DFT results

PBEsol run on MoV2O6 (space group P42/mnm, #136), (100) face, slab thickness = 9.3 Å finished: electronic DOS in a window of about ±0.2 eV centered on the Fermi energy = 0.482 states/eV per atom, DOS spin polarization near EF = 27.70 %, maximum spin magnetic moment on a single atom = 0.743 Bohr magnetons
MS0 run on Ti3Mo2, (0001) film, about 9 Å thick ({111} on the underlying cubic axes), with Mn for the outermost Ti finished: electronic DOS in a window of about ±0.2 eV centered on the Fermi energy = 0.762 states/eV per atom
WC run on Ti3V (space group Cmcm), (110) surface, 10.8 Å film finished: electronic DOS in a window of about ±0.2 eV centered on the Fermi energy = 1.442 states/eV per atom
r²SCAN run on VTiZr2N4 (space group R3m, #160) finished: electronic DOS in a window of about ±0.2 eV centered on the Fermi energy = 0.470 states/eV per atom
PBEsol run on half-Heusler PdMgSb, (110) face, slab thickness = 15.5 Å (remark: doubtful) finished: electronic DOS in a window of about ±0.2 eV centered on the Fermi energy = 0.427 states/eV per atom
WC run on NbTiZrN3 (space group I4mm, #107) finished: electronic DOS in a window of about ±0.2 eV centered on the Fermi energy = 0.416 states/eV per atom
HSE06 run on Ba5Sr2 (space group R-3m) finished: electronic DOS in a window of about ±0.2 eV centered on the Fermi energy = 1.116 states/eV per atom
BEEF-vdW run on Ga5IrZr3 (space group P-62m, #189), (10-10) face, slab thickness = 11.5 Å finished: electronic DOS in a window of about ±0.2 eV centered on the Fermi energy = 0.306 states/eV per atom